Calculated properties

Compound & Symmetry & Method & Remark & Formation energy [eV/atom] \\
\hline
Sn2VS4Te2 & Cm & PET-OMat-S (machine-learned potential) & doubtful: it includes the strain energy of another functional's geometry & -0.34 \\
AgZnTe2 & Aem2 & PET-OMAD-S (machine-learned potential) & - & -0.11 \\
TaV₂Nb₂Si₁₀ & I4/mmm & PBEsol & - & -0.52 \\
Co₂B₃ & P6₃/mmc & WC & - & -0.17 \\
FeIr4Zn2Sn & P4/mmm & PBEsol & - & -0.11 \\
Y2Pt10Zn3Ga & Amm2 & PET-OMat-S (machine-learned potential) & - & -0.79 \\
Ti₂W₅ & C2/m & MACE-MPA-0 (machine-learned potential) & - & -0.07 \\
ordered TiSe₀.₅S₀.₅ & P-3m1 & MACE-MPA-0 (machine-learned potential) & - & -1.26 \\
TaAu₆Ag & C2/m & PBEsol & - & -0.05 \\
TlInSn₂Bi₂ & Cm & PET-OMAD-S (machine-learned potential) & - & 0.02 \\
ordered Cd₀.₂₅Zn₀.₇₅S & P-4m2 & MACE-MPA-0 (machine-learned potential) & - & -0.76 \\
V₅IrSi₂ & P-4m2 & PBEsol & - & -0.65 \\
CdSnBi₂ & P4/mmm & r2SCAN & - & 0.20 \\
C₁₆H₁₆N₂Te₄ & P-1 & rVV10 & - & 0.07 \\
RuPt₆Ag₃ & P3m1 & r2SCAN & - & 0.03 \\
Lu2SnO & P4/nmm & OFR2 & doubtful: it includes the strain energy of another functional's geometry & -1.91 \\